DFT results

a-SiO2 (4.1 OH/nm²), reaction [C4H10O2Si]H* + HfCp(NMe2)3 → [C4H10O2Si]Hf(C5H5)(NMe2)2* + HNMe2 (HfCp(NMe2)3 = (cyclopentadienyl)tris(dimethylamido)hafnium) at a full inhibitor layer of butyltrihydroxysilane (bound by Si(nBu)(OH)3 + H* → SiC4H11O2* + H2O; 2.8 per nm²), less one molecule per cell,, surface cell area 1.45 nm² / r2SCAN+rVV10 (remark: not checked against measurements; one patch of a glass that a learned potential made; the slab has a lower form) / transition-state energy referenced to the reactants at infinite separation -1.00 eV / reaction energy to the adsorbed products, relative to the separated reactants -2.01 eV / ΔE, separated reactants → separated products -1.39 eV
SiHCl3 adsorbed on the clean m-ZrO2(-111) surface, coverage 0.75 per nm², reacted: split into SiHCl2 (on O and Zr) and Cl (on Zr), 1 Si-Cl bond opened / ωB97M-V//r2SCAN+rVV10 (remark: not checked against measurements; other products may be lower) / reactive adsorption energy relative to the gas-phase molecule (negative = exothermic) -3.10 eV
bare Cu(111), Mg atom (in C5H5Mg; bonded to 5 C, and to 3 Cu of the surface) of reacted MgCp2 (split into C5H5Mg (on Cu) and C5H5 (on Cu)), coverage 1.14 per nm² / RPBE ΔSCF on r2SCAN+rVV10 geometries (remark: its lab check passed, but had no case like this; its calibration, in a metal, may not carry over; other products may be lower) / Fermi-referenced Mg 2p3/2 XPS binding energy calibrated to a single measured peak 49.92 eV
the reaction TaBr2* + H* → TaBr* + HBr* on Si-terminated TaSi2(10-12) / r2SCAN+rVV10//rev-vdW-DF2 (remark: this method puts whole depositions too far uphill) / ΔE_rxn (species adsorbed separately) 1.58 eV
Ru(0001) with a quarter monolayer of atomic oxygen adsorbed at hcp hollows in a (2×2) arrangement, C atom (bonded to 3 H and C) of intact adsorbed acetic acid, adsorbate coverage of 0.99 per nm² / r2SCAN ΔSCF on r2SCAN+rVV10 geometries (remark: not checked against measurements; the hole is probably overscreened in this small cell) / C 1s CLS (reference: C bonded to 3 H and C in AcOH gas, adsorbate-free surface WF added) -0.67 eV / final-state contribution to the C 1s core-level shift relative to C bonded to 3 H and C in gas-phase AcOH after adding the work function of the adsorbate-free surface -1.65 eV
polar orthorhombic HfO2 (space group Pca2_1) with 3.12% of the cations replaced by Ta and 1.56% of the anions replaced by N, cell relaxed to zero stress, single Hf31TaO63N SQS, all units switched together via the tetragonal structure / HSE06 on r2SCAN+rVV10 geometries (remark: not checked against measurements) / switching barrier E_b 80.3 meV per formula unit
H2O adsorbed on hydroxylated MgO(111), with 13.1 bridging OH per nm², molecular adsorption, coverage 1.09 nm⁻² / r2SCAN+rVV10 (remark: not checked against measurements) / E_ad (negative values indicate attraction to the surface) -0.51 eV
the gas-phase reaction Zr(NMe2)3(OMe) → Zr(NMe2)3 + OMe / r2SCAN-D4//PBE0-D3(BJ) (remark: not checked against measurements) / bond dissociation enthalpy at 298 K 453.1 kJ mol⁻¹